First-principles data

Crystal  Symmetry  System  Theory  Remark  Formation energy [eV]
Au2InSb  P-6m2  neutral antisite gold on the indium sublattice, 32-atom supercell, referenced to the pure elements  WC  doubtful: it includes the strain energy of another functional's geometry  0.98
Y2SSeH2  P-3m1  neutral antisite sulfur on the selenium sublattice, 54-atom supercell, referenced to the pure elements  DFT (PBEsol)  -  -0.38
ordered In0.5Ga0.5S0.125Se0.875  Cm  neutral indium vacancy defect (site 2 of 4), 48-atom supercell, referenced to the pure elements  r2SCAN+D3(BJ)  -  2.55
HfLi2Na2O4  C2/m  neutral oxygen vacancy defect (4-fold site), 27-atom supercell, referenced to the pure elements  DFT (PBEsol)  -  6.19
Au3Pt  Pmm2  neutral gold vacancy defect (site 3 of 3), 32-atom simulation cell, Pt-rich chemical potentials  OFR2  doubtful: it includes the strain energy of another functional's geometry  0.92
ordered In0.25Al0.75P0.75As0.25  Cm  neutral indium vacancy defect, 48-atom supercell, referenced to the pure elements  OFR2  doubtful: it includes the strain energy of another functional's geometry  4.40
Ga2Au2Sr  P4/nmm  neutral gallium vacancy defect (5-fold site), 30-atom supercell, referenced to the pure elements  PET-OMat-S (machine-learned potential)  -  0.80
Pb7S5Se2  P-1  neutral lead vacancy defect (site 2 of 4), 28-atom supercell, referenced to the pure elements  DFT-LDA  doubtful: it includes the strain energy of another functional's geometry  2.75
Rh9TaSc2  P4/mmm  neutral scandium vacancy defect, 48-atom supercell, referenced to the pure elements  SevenNet-l3i5 (machine-learned potential)  -  4.12
Zn5AgPt4  P4/mmm  neutral silver vacancy defect, 40-atom supercell, referenced to the pure elements  MACE-MPA-0 (machine-learned potential)  -  0.57
Mo2WTaS8  Pm  neutral antisite tungsten on the molybdenum sublattice (site 2 of 2), 24-atom supercell, referenced to the pure elements  r2SCAN+D3(BJ)  -  0.20
HgS (mercury sulfide)  P42/mnm  neutral mercury vacancy defect, 32-atom simulation cell, Hg-rich chemical potentials  DFT-LDA  doubtful: it includes the strain energy of another functional's geometry  2.81
Nb2TiGe6  C222  neutral germanium vacancy defect (next to 5 Ge, 2 Nb and 3 Ti), 36-atom supercell, referenced to the pure elements  HSE06 hybrid DFT  doubtful: it includes the strain energy of another functional's geometry  2.13
ordered Mg0.5Zn0.5GaAlO4  Imm2  neutral hydrogen in an interstitial position, 28-atom supercell, referenced to the pure elements  DFT (PBEsol)  -  2.73
Cu2Au4Sr3  C2/m  neutral oxygen in an interstitial position, 27-atom supercell, referenced to the pure elements  mBEEF  doubtful: it includes the strain energy of another functional's geometry  -2.86
beta-cristobalite silica  I-42d  neutral silicon vacancy defect, 24-atom simulation cell, O-rich chemical potentials  SevenNet-l3i5+D3(BJ) (machine-learned potential)  -  7.36